Computed values

Q: What does LDA give for As1 Bi2 In2 Lu1 in #187 (under an applied pressure of 1.5 GPa)?
A: The mean atomic volume is 33.3 Å³/atom.

Task: estimate the HSE06@PBE result for NaCl-type MgSe (under uniaxial strain of +1.5% in the [110] direction, other dimensions fixed).
Answer: calculated Eg (direct) 3.179 eV
Experimentally, unstrained MgSe (zincblende, F-43m) has a band gap of 4.0 eV.